Calculated properties

Q: What does Boltzmann equation in PET-MAD, on a structure that the potential relaxed and DFT didn't give for trigonal LaO₆RhTe (space group P312) (temperature: 300)?
A: The phonon thermal conductivity in the direction of highest conductivity at 300 K from Boltzmann transport calculations with an ML potential is 6.71 W/(m K), the smallest principal value of the MLIP-based BTE lattice thermal conductivity tensor at 300 K is 4.93 W/(m K), the ratio of largest to smallest principal lattice thermal conductivity at 300 K from the phonon Boltzmann equation with a machine-learnt potential is 1.36, the mean lattice contribution to the thermal conductivity at 300 K with all elements monoisotopic (Boltzmann equation, machine-learnt potential) is 6.14 W/(m K), the relative coherence contribution to the lattice thermal conductivity at 300 K (BTE, machine-learned potential) is 3.01 % and the Γ_4ph/Γ_total of heat-carrying modes (300 K, BTE, ML potential) is 4.8 %.